1. La3SnI3 (I4132, #214): r²SCAN+rVV10 volume 38.5 Å³ per atom
2. BaSrMo2O6 (Fm-3m), (221) surface: r2SCAN work function 3.47 eV